When GdScO₃ perovskite (P21/c film in (111) orientation, strained 0% along both in-plane directions, a ≤ b ≤ c in the pseudocubic basis) is calculated with PBEsol on r2SCAN+rVV10 geometries (remark: not checked against measurements; functionals give different space groups), the mean Born effective charge of Gd along a is 3.53 e, the mean Born effective charge of Gd along b is 4.05 e, the mean Born effective charge of Gd along c is 4.05 e, the mean Born effective charge of Sc along a is 3.94 e, the mean Born effective charge of Sc along b is 4.08 e and the mean Born effective charge of Sc along c is 4.08 e.